scheelite-type YAsO4 (I41/a)
functional: r²SCAN+rVV10
formation energy: -2.68 eV/atom

Cs2K2Cd3O5 (P-1)
functional: HSE06
net magnetization: 0.00 μB/atom

Zn2Sn2AsP3 (201) (C2)
functional: r2SCAN
E_surf: 0.84 J/m2

AgZn2GaSe4 (I-42m), temperature: 300, mass of: Ag, mass: 65.4
functional: Boltzmann equation in the hybrid HSE06, with Ag's mass set to 65.4
average lattice thermal conductivity at 300 K from the Boltzmann transport equation (HSE06, mass of one element changed): 4.70 W/(m K)
κL along the highest-κL direction with one element's mass modified (BTE, HSE06, 300 K): 4.72 W/(m K)
lowest directional κL at 300 K from the HSE06 phonon Boltzmann transport equation with one element's mass modified: 4.68 W/(m K)
ratio of maximum to minimum directional lattice thermal conductivity at 300 K from the Boltzmann transport equation with HSE06 and a modified atomic mass for one element: 1.01
HSE06-BTE mean phonon thermal conductivity κph at 300 K with no isotope disorder and the mass of one element substituted: 4.76 W/(m K)
average phonon linewidth-to-frequency ratio at 300 K from the HSE06 Boltzmann transport equation with the mass of one element altered: 1.66 %

SrBON (R-3c)
functional: r2SCAN
mass density: 4.16 g/cm^3
E_hull (compound itself excluded from the hull): 20 meV atom⁻¹
cohesive energy: 6.06 eV/atom

GaAl3O6 (R3)
functional: r²SCAN+U
bulk modulus B0: 251 GPa

Sm5Zn (C2/m)
functional: r2SCAN
remark: 4f moments left out
net magnetization: 0.00 μB/atom

InSb2Te4 (R-3m)
functional: r²SCAN+rVV10, for the best-conducting or the mean polarisation
threshold energy for interband transitions to give ε″ = 1 (most conductive or averaged polarisation): 0.33 eV

Gd3Y5O12 (P1)
functional: HSE06
calculated direct band gap: 5.44 eV
calculated band gap with SOC: 5.38 eV

BaGa2SiS6 (P1), temperature: 50
functional: HSE06
lattice contribution to the thermal conductivity at 50 K, maximum over all directions (Boltzmann transport, HSE06): 5.53 W/(m K)
isotopically pure mean κL at 50 K (HSE06, BTE): 5.05 W/(m K)
four-phonon scattering fraction for heat-carrying phonons at 50 K (BTE, HSE06): 3.0 %
HSE06 BTE mean free path Λ50 at 50% thermal conductivity accumulation at 50 K: 202.1 nm
aa component of the lattice thermal conductivity tensor at 50 K (phonon Boltzmann equation, DFT-HSE06): 4.85 W/(m K)
κ_lat along the b axis at 50 K from the phonon Boltzmann equation in HSE06: 5.32 W/(m K)

gallium(I) bromide (Cmcm)
functional: HSE06
calculated bandgap: 1.62 eV

hexagonal cadmium telluride
functional: r²SCAN+rVV10
mass density: 5.75 g/cm^3
E_hull (compound itself excluded from the hull): -289 meV atom⁻¹
cohesive energy: 2.41 eV/atom
measured: density = 5.9 g/cm³ (wurtzite, 300 K); CdTe (ZnS type, F-43m): cohesive energy = 99 kcal/mol (atomization enthalpy at 298 K, thermochemical cycle)